Computed values

crystal	symmetry	case	functional	remark	result
intermetallic W$_7$Mo	P$\bar{4}$m2	neutral W-on-Mo antisite (WMo), 32-atom host supercell, Mo-rich regime	DFT-PBEsol	-	ΔE$_f$ -0.08 eV
galaxite (manganese(II) aluminate)	-	neutral Al-on-Mn antisite (AlMn), 28-site supercell	MS2	doubtful: the moment doesn't fit the electron count, so bands are partly filled on this k-mesh	total spin moment per cell 4.972 μ_B; largest on-site spin moment 4.366 μ_B
TiB	Pnma	-	DFT-PBEsol	-	near-Fermi-level density of states (DOS, window half-width ≈ 0.4 eV) 0.533 states/eV per atom
ordered In0.25Ga0.25Al0.5N	P-42m	zinc substituting for aluminum, on 1 of 8 sublattice sites	DFT-PBEsol	-	substitution energy E$_{sub}$ 4.13 eV
AlB3N4	-	sheet	HSE06@PBE	-	E$_{vac}$ − E$_{VBM}$ 6.42 eV
Al$_3$InSb$_3$As	R3m	-	DFT-PBE	doubtful	static dielectric constant ε$_0$ 16.3
SnGe (tin germanide)	F$\bar{4}$3m	(110) slab, 6.5-Å-thick slab passivated with hydrogen	DFT-PBEsol	-	centre-to-centre vertical distance between the film's highest and lowest atoms other than hydrogen 4.241 Å; d$_{min}$ (non-H atoms only) 2.622 Å
YAuPb	F-43m	(110) surface, 7.1 Å film	DFT-PBEsol	-	WF 4.09 eV
Be2Zn3Se2Te3	Cm	P substituting for Te (site 2 of 3), 1 in 9	DFT (r2SCAN)	-	lattice constant a 6.946 Å; length of lattice vector b 4.013 Å; lattice parameter c 16.78 Å; average bond length at the dopant site (4 nearest neighbors) 2.283 Å; atomic volume change ΔΩ/Ω$_0$ -3.164 %
CdZnAl$_2$Ga$_2$O$_8$	C2/m	-	DFT-PBE	-	mean atomic volume 10.9 Å^3/atom
YH$_3$O$_3$	P6$_3$	substitutional Ca impurity at the Y site (CaY), 1 of 4 replaced	DFT (LDA)	doubtful	total spin moment per cell 0.178 μ_B; largest on-site spin moment 0.011 μ_B
(010)-oriented Nb$_2$AsP surface	Pc	4.8 Å thick film	DFT-PBE	-	surface energy σ 1.66 J/m^2